Q: What does HISS give for Cu2HgSnTeSe3 in Cm?
A: The calculated Eg^dir is 0.597 eV.